Relaxed structures from a DFT study of these cases, among others:
- an antiparallel bilayer of CdI2-type ZnCl2 on GaS in AbbA BaC stacking; sites lettered from the bottom, anions in capitals, strained to a common lattice
- an antiparallel bilayer of CdI2-type ZnCl2 on GaS in AbbA CbA stacking; sites lettered from the bottom, anions in capitals, strained to a common lattice
- an antiparallel bilayer of CdI2-type ZnCl2 on GaS midway between AbbA BaC and AbbA CbA stacking; sites lettered from the bottom, anions in capitals, strained to a common lattice
- an antiparallel bilayer of CdI2-type ZnCl2 on GaS in AbbA AcB stacking; sites lettered from the bottom, anions in capitals, strained to a common lattice
- an antiparallel bilayer of CdI2-type ZnCl2 on GaS sliding from AbbA BaC to AbbA CbA stacking; sites lettered from the bottom, anions in capitals, strained to a common lattice
- an antiparallel bilayer of CdI2-type ZnCl2 on GaS with its upper layer shifted 1/6 of the cell's long diagonal from AbbA AcB stacking; sites lettered from the bottom, anions in capitals, strained to a common lattice
- an antiparallel bilayer of CdI2-type ZnCl2 on GaS with its upper layer shifted 5/12 of the cell's long diagonal from AbbA AcB stacking; sites lettered from the bottom, anions in capitals, strained to a common lattice
- an antiparallel bilayer of CdI2-type ZnCl2 on GaS with its upper layer shifted 7/12 of the cell's long diagonal from AbbA AcB stacking; sites lettered from the bottom, anions in capitals, strained to a common lattice

They can include metastable forms, forms that only their symmetry keeps from distorting, and reference structures, such as a clean host or a free molecule. Many lattices were held, and may come from another functional.

A free-standing sheet (2 Cl, 2 Ga, 2 S and 1 Zn atoms), relaxed in r2SCAN+rVV10:
7
Lattice="3.082 -1.7794 0 3.082 1.7794 0 0 0 25" pbc="T T F"
S 0 0 6.982
Ga 2.055 0 8.067
Ga 2.055 0 10.504
S 0 0 11.589
Cl 0 0 15.326
Zn 4.109 0 16.683
Cl 2.055 0 18.041

A free-standing sheet (2 Cl, 2 Ga, 2 S and 1 Zn atoms), relaxed in r2SCAN+rVV10 with the layers' lateral shift held:
7
Lattice="3.082 -1.7794 0 3.082 1.7794 0 0 0 25" pbc="T T F"
S 0.009 0 7.102
Ga 2.064 0 8.187
Ga 2.047 0 10.624
S 6.153 0 11.708
Cl 1.04 0 15.192
Zn 5.132 0 16.548
Cl 3.074 0 17.906

A free-standing sheet (2 Cl, 2 Ga, 2 S and 1 Zn atoms), relaxed in r2SCAN+rVV10:
7
Lattice="3.082 -1.7794 0 3.082 1.7794 0 0 0 25" pbc="T T F"
S 0 0 7.273
Ga 2.055 0 8.359
Ga 2.055 0 10.795
S 0 0 11.879
Cl 2.055 0 15.047
Zn 0 0 16.402
Cl 4.109 0 17.76

A free-standing sheet (2 Cl, 2 Ga, 2 S and 1 Zn atoms), relaxed in r2SCAN+rVV10 with the layers' lateral shift held:
7
Lattice="3.082 -1.7794 0 3.082 1.7794 0 0 0 25" pbc="T T F"
S 6.159 0 7.246
Ga 2.05 0 8.331
Ga 2.06 0 10.767
S 0.005 0 11.851
Cl 2.566 0 15.062
Zn 0.514 0 16.418
Cl 4.625 0 17.775

A free-standing sheet (2 Cl, 2 Ga, 2 S and 1 Zn atoms), relaxed in r2SCAN+rVV10 with the layers' lateral shift held:
7
Lattice="3.082 -1.7794 0 3.082 1.7794 0 0 0 25" pbc="T T F"
S 6.163 0 7.222
Ga 2.053 0 8.307
Ga 2.056 0 10.744
S 0.001 0 11.828
Cl 3.085 0 15.086
Zn 1.026 0 16.442
Cl 5.135 0 17.799

A free-standing sheet (2 Cl, 2 Ga, 2 S and 1 Zn atoms), relaxed in r2SCAN+rVV10 with the layers' lateral shift held:
7
Lattice="3.082 -1.7794 0 3.082 1.7794 0 0 0 25" pbc="T T F"
S 0.003 0 7.247
Ga 2.058 0 8.332
Ga 2.053 0 10.768
S 6.16 0 11.852
Cl 3.603 0 15.061
Zn 1.538 0 16.416
Cl 5.646 0 17.774

A free-standing sheet (2 Cl, 2 Ga, 2 S and 1 Zn atoms), relaxed in r2SCAN+rVV10:
7
Lattice="3.082 -1.7794 0 3.082 1.7794 0 0 0 25" pbc="T T F"
S 0 0 7.277
Ga 2.055 0 8.362
Ga 2.055 0 10.799
S 0 0 11.883
Cl 4.109 0 15.042
Zn 2.055 0 16.398
Cl 0 0 17.756

A free-standing sheet (2 Cl, 2 Ga, 2 S and 1 Zn atoms), relaxed in r2SCAN+rVV10 with the layers' lateral shift held:
7
Lattice="3.082 -1.7794 0 3.082 1.7794 0 0 0 25" pbc="T T F"
S 6.156 0 7.102
Ga 2.046 0 8.187
Ga 2.062 0 10.623
S 0.01 0 11.708
Cl 5.123 0 15.192
Zn 3.087 0 16.549
Cl 1.036 0 17.906

A free-standing sheet (2 Cl, 2 Ga, 2 S and 1 Zn atoms), relaxed in rev-vdW-DF2:
7
Lattice="3.102 -1.7909 0 3.102 1.7909 0 0 0 25" pbc="T T F"
S 0 0 6.975
Ga 2.068 0 8.076
Ga 2.068 0 10.529
S 0 0 11.631
Cl 0 0 15.305
Zn 4.136 0 16.672
Cl 2.068 0 18.039

A free-standing sheet (2 Cl, 2 Ga, 2 S and 1 Zn atoms), relaxed in rev-vdW-DF2 with the layers' lateral shift held:
7
Lattice="3.102 -1.7909 0 3.102 1.7909 0 0 0 25" pbc="T T F"
S 0.01 0 7.085
Ga 2.078 0 8.187
Ga 2.06 0 10.639
S 6.192 0 11.741
Cl 1.047 0 15.184
Zn 5.166 0 16.551
Cl 3.093 0 17.917

A free-standing sheet (2 Cl, 2 Ga, 2 S and 1 Zn atoms), relaxed in rev-vdW-DF2:
7
Lattice="3.102 -1.7909 0 3.102 1.7909 0 0 0 25" pbc="T T F"
S 0 0 7.255
Ga 2.068 0 8.356
Ga 2.068 0 10.809
S 0 0 11.911
Cl 2.068 0 15.042
Zn 0 0 16.408
Cl 4.136 0 17.775

A free-standing sheet (2 Cl, 2 Ga, 2 S and 1 Zn atoms), relaxed in rev-vdW-DF2 with the layers' lateral shift held:
7
Lattice="3.102 -1.7909 0 3.102 1.7909 0 0 0 25" pbc="T T F"
S 6.199 0 7.222
Ga 2.063 0 8.324
Ga 2.072 0 10.777
S 0.005 0 11.878
Cl 2.583 0 15.063
Zn 0.518 0 16.429
Cl 4.655 0 17.795

A free-standing sheet (2 Cl, 2 Ga, 2 S and 1 Zn atoms), relaxed in rev-vdW-DF2 with the layers' lateral shift held:
7
Lattice="3.102 -1.7909 0 3.102 1.7909 0 0 0 25" pbc="T T F"
S 6.203 0 7.204
Ga 2.067 0 8.306
Ga 2.07 0 10.758
S 0.001 0 11.86
Cl 3.105 0 15.08
Zn 1.033 0 16.446
Cl 5.168 0 17.812

A free-standing sheet (2 Cl, 2 Ga, 2 S and 1 Zn atoms), relaxed in rev-vdW-DF2 with the layers' lateral shift held:
7
Lattice="3.102 -1.7909 0 3.102 1.7909 0 0 0 25" pbc="T T F"
S 0.004 0 7.231
Ga 2.072 0 8.333
Ga 2.065 0 10.786
S 6.199 0 11.887
Cl 3.626 0 15.051
Zn 1.549 0 16.417
Cl 5.682 0 17.783

A free-standing sheet (2 Cl, 2 Ga, 2 S and 1 Zn atoms), relaxed in rev-vdW-DF2:
7
Lattice="3.102 -1.7909 0 3.102 1.7909 0 0 0 25" pbc="T T F"
S 0 0 7.264
Ga 2.068 0 8.366
Ga 2.068 0 10.818
S 0 0 11.92
Cl 4.136 0 15.029
Zn 2.068 0 16.396
Cl 0 0 17.762

A free-standing sheet (2 Cl, 2 Ga, 2 S and 1 Zn atoms), relaxed in rev-vdW-DF2 with the layers' lateral shift held:
7
Lattice="3.102 -1.7909 0 3.102 1.7909 0 0 0 25" pbc="T T F"
S 6.195 0 7.086
Ga 2.059 0 8.188
Ga 2.075 0 10.641
S 0.011 0 11.743
Cl 5.154 0 15.182
Zn 3.107 0 16.549
Cl 1.045 0 17.915

A free-standing sheet (2 Cl, 2 Ga, 2 S and 1 Zn atoms), relaxed in optB86b-vdW:
7
Lattice="3.0942 -1.7864 0 3.0942 1.7864 0 0 0 25" pbc="T T F"
S 0 0 6.979
Ga 2.063 0 8.084
Ga 2.063 0 10.532
S 0 0 11.637
Cl 0 0 15.296
Zn 4.126 0 16.665
Cl 2.063 0 18.033

A free-standing sheet (2 Cl, 2 Ga, 2 S and 1 Zn atoms), relaxed in optB86b-vdW with the layers' lateral shift held:
7
Lattice="3.0942 -1.7864 0 3.0942 1.7864 0 0 0 25" pbc="T T F"
S 0.011 0 7.086
Ga 2.074 0 8.191
Ga 2.054 0 10.639
S 6.176 0 11.744
Cl 1.045 0 15.178
Zn 5.153 0 16.547
Cl 3.085 0 17.915

A free-standing sheet (2 Cl, 2 Ga, 2 S and 1 Zn atoms), relaxed in optB86b-vdW:
7
Lattice="3.0942 -1.7864 0 3.0942 1.7864 0 0 0 25" pbc="T T F"
S 0 0 7.253
Ga 2.063 0 8.358
Ga 2.063 0 10.806
S 0 0 11.911
Cl 2.063 0 15.04
Zn 0 0 16.407
Cl 4.126 0 17.775

A free-standing sheet (2 Cl, 2 Ga, 2 S and 1 Zn atoms), relaxed in optB86b-vdW with the layers' lateral shift held:
7
Lattice="3.0942 -1.7864 0 3.0942 1.7864 0 0 0 25" pbc="T T F"
S 6.183 0 7.224
Ga 2.057 0 8.328
Ga 2.068 0 10.777
S 0.006 0 11.881
Cl 2.576 0 15.057
Zn 0.516 0 16.425
Cl 4.643 0 17.793

A free-standing sheet (2 Cl, 2 Ga, 2 S and 1 Zn atoms), relaxed in optB86b-vdW with the layers' lateral shift held:
7
Lattice="3.0942 -1.7864 0 3.0942 1.7864 0 0 0 25" pbc="T T F"
S 6.187 0 7.204
Ga 2.062 0 8.308
Ga 2.064 0 10.757
S 0.001 0 11.862
Cl 3.097 0 15.076
Zn 1.03 0 16.444
Cl 5.155 0 17.812

A free-standing sheet (2 Cl, 2 Ga, 2 S and 1 Zn atoms), relaxed in optB86b-vdW with the layers' lateral shift held:
7
Lattice="3.0942 -1.7864 0 3.0942 1.7864 0 0 0 25" pbc="T T F"
S 0.004 0 7.229
Ga 2.067 0 8.334
Ga 2.06 0 10.782
S 6.183 0 11.887
Cl 3.617 0 15.05
Zn 1.545 0 16.417
Cl 5.668 0 17.785

A free-standing sheet (2 Cl, 2 Ga, 2 S and 1 Zn atoms), relaxed in optB86b-vdW:
7
Lattice="3.0942 -1.7864 0 3.0942 1.7864 0 0 0 25" pbc="T T F"
S 0 0 7.262
Ga 2.063 0 8.367
Ga 2.063 0 10.816
S 0 0 11.92
Cl 4.126 0 15.028
Zn 2.063 0 16.395
Cl 0 0 17.763

A free-standing sheet (2 Cl, 2 Ga, 2 S and 1 Zn atoms), relaxed in optB86b-vdW with the layers' lateral shift held:
7
Lattice="3.0942 -1.7864 0 3.0942 1.7864 0 0 0 25" pbc="T T F"
S 6.178 0 7.088
Ga 2.053 0 8.193
Ga 2.071 0 10.641
S 0.012 0 11.746
Cl 5.141 0 15.176
Zn 3.099 0 16.544
Cl 1.043 0 17.912

A free-standing sheet (2 Cl, 2 Ga, 2 S and 1 Zn atoms), relaxed in LDA:
7
Lattice="3.0377 -1.7538 0 3.0377 1.7538 0 0 0 25" pbc="T T F"
S 0 0 7.048
Ga 2.025 0 8.143
Ga 2.025 0 10.551
S 0 0 11.646
Cl 0 0 15.286
Zn 4.05 0 16.624
Cl 2.025 0 17.961

A free-standing sheet (2 Cl, 2 Ga, 2 S and 1 Zn atoms), relaxed in LDA with the layers' lateral shift held:
7
Lattice="3.0377 -1.7538 0 3.0377 1.7538 0 0 0 25" pbc="T T F"
S 0.006 0 7.165
Ga 2.031 0 8.259
Ga 2.02 0 10.667
S 6.068 0 11.763
Cl 1.019 0 15.155
Zn 5.061 0 16.493
Cl 3.033 0 17.83

A free-standing sheet (2 Cl, 2 Ga, 2 S and 1 Zn atoms), relaxed in LDA:
7
Lattice="3.0377 -1.7538 0 3.0377 1.7538 0 0 0 25" pbc="T T F"
S 0 0 7.354
Ga 2.025 0 8.449
Ga 2.025 0 10.857
S 0 0 11.952
Cl 2.025 0 14.983
Zn 0 0 16.32
Cl 4.05 0 17.657

A free-standing sheet (2 Cl, 2 Ga, 2 S and 1 Zn atoms), relaxed in LDA with the layers' lateral shift held:
7
Lattice="3.0377 -1.7538 0 3.0377 1.7538 0 0 0 25" pbc="T T F"
S 6.071 0 7.32
Ga 2.021 0 8.415
Ga 2.029 0 10.823
S 0.005 0 11.918
Cl 2.531 0 15.007
Zn 0.506 0 16.345
Cl 4.557 0 17.681

A free-standing sheet (2 Cl, 2 Ga, 2 S and 1 Zn atoms), relaxed in LDA with the layers' lateral shift held:
7
Lattice="3.0377 -1.7538 0 3.0377 1.7538 0 0 0 25" pbc="T T F"
S 6.074 0 7.297
Ga 2.023 0 8.392
Ga 2.027 0 10.8
S 0.001 0 11.895
Cl 3.04 0 15.031
Zn 1.012 0 16.369
Cl 5.061 0 17.705

A free-standing sheet (2 Cl, 2 Ga, 2 S and 1 Zn atoms), relaxed in LDA with the layers' lateral shift held:
7
Lattice="3.0377 -1.7538 0 3.0377 1.7538 0 0 0 25" pbc="T T F"
S 0.002 0 7.322
Ga 2.027 0 8.417
Ga 2.024 0 10.825
S 6.072 0 11.92
Cl 3.551 0 15.004
Zn 1.517 0 16.342
Cl 5.565 0 17.679

A free-standing sheet (2 Cl, 2 Ga, 2 S and 1 Zn atoms), relaxed in LDA:
7
Lattice="3.0377 -1.7538 0 3.0377 1.7538 0 0 0 25" pbc="T T F"
S 0 0 7.364
Ga 2.025 0 8.458
Ga 2.025 0 10.867
S 0 0 11.962
Cl 4.05 0 14.97
Zn 2.025 0 16.308
Cl 0 0 17.645

A free-standing sheet (2 Cl, 2 Ga, 2 S and 1 Zn atoms), relaxed in LDA with the layers' lateral shift held:
7
Lattice="3.0377 -1.7538 0 3.0377 1.7538 0 0 0 25" pbc="T T F"
S 6.07 0 7.164
Ga 2.02 0 8.259
Ga 2.029 0 10.667
S 0.006 0 11.762
Cl 5.054 0 15.156
Zn 3.04 0 16.494
Cl 1.018 0 17.831

A free-standing sheet (2 Cl, 2 Ga, 2 S and 1 Zn atoms), relaxed in r2SCAN+rVV10 with the layers' lateral shift held:
7
Lattice="3.082 -1.7794 0 3.082 1.7794 0 0 0 25" pbc="T T F"
S 3.081 1.77 7.167
Ga 2.053 -0.01 8.252
Ga 2.056 0.008 10.689
S 3.083 -1.768 11.773
Cl 3.084 0.436 15.134
Zn 1.026 0.447 16.49
Cl 5.136 0.452 17.848
